DFT results

formula; space group; system; functional; result
Mg3SeTe2; Imm2; +0.75% biaxial strain in the (010) plane; PBEsol; lowest zone-center optical phonon frequency (negative if imaginary) 49.16 cm⁻¹
Cd5ZnS2Se4; P3m1; -; Stillinger-Weber (force field); average volume per atom 26 Å³ per atom